Computed values

According to hybrid DFT (HSE06), a Ga vacancy with added 3 H near the interface of amorphous Al2O3 on amorphous InGaZnO4 (0.4 Å from interface 1 on the amorphous InGaZnO4 side) (remark: one site in one model; includes a wider rearrangement of the stack; not checked against measurements) has a binding energy (positive if bound) relative to 3 separate atoms of interstitial H 4.7 Å into the amorphous InGaZnO4 (Fermi level at mid-gap of amorphous InGaZnO4) of -0.93 eV and a binding energy (positive if bound) relative to 3 separate atoms of interstitial H 4.7 Å into the amorphous InGaZnO4 (Fermi level at the CBM of amorphous InGaZnO4) of 1.80 eV.